First-principles data

Q: What does r²SCAN+rVV10 give for a Cd atom occupying a Sn lattice site in NiAuSnSb (No. 156) (sublattice concentration 1/9)?
A: The density of electronic states g(E) within roughly 0.4 eV on either side of the Fermi level is 0.418 states/eV per atom.

Task: estimate the r2SCAN result for Cr substituting for Pd in PdSe2 (Pa-3) (1 in 8).
Answer: energy of substitution -0.65 eV